crystal; symmetry; functional; result
Mg3Pd2Ga; #123; DFT (r2SCAN); "mean net atomic charge of Mg from Bader analysis 1.58 e; mean net atomic charge of Pd from Bader analysis -1.74 e; mean net atomic charge of Ga from Bader analysis -1.25 e"
YMnSi2; #63; DFT (r2SCAN); "average Bader volume per Y atom 14.9 Å³; average Bader volume per Mn atom 13.4 Å³; average Bader volume per Si atom 19.4 Å³"